With PBE0, we obtain for Cd₃ZnTe₄ (#215) a calculated bandgap energy of 2.4 eV. Calculations on zinc-blende CdS (#216) (+2.4% biaxial strain in the (001) plane, other dimensions held) with PBEsol yield a mean nearest-neighbor separation of 2.566 Å, a shortest Cd–X distance (X in the first shell) of 2.566 Å and a maximum distance from Cd to its first-shell neighbors of 2.566 Å.